First-principles data

When orthorhombic FeTaO$_4$ (iron orthotantalate) (Cmm2) is calculated with DFT (PBEsol) (remark: not the ground state), the calculated band gap is 0.0 eV.
We ran r2SCAN meta-GGA on trigonal InScAl$_2$N$_4$ (P3m1) (+2% (10$\bar{1}$0) biaxial strain) and found that its calculated band gap is 1.9 eV.